Simulation summary

DD-PBE0 on HSE06 geometries gives $\mathrm{S_{As}}$–$\mathrm{Ga_{As}}$ in zinc-blende gallium arsenide in F-43m, cubic (spin-1/2 center with charge 0 and roughly C1 symmetry) (remark: sensitive to the k-mesh) a spin population summed over all As atoms of 0.42 electrons, a spin population summed over all Ga atoms of 0.58 electrons and a spin population summed over all S atoms of 0.00 electrons.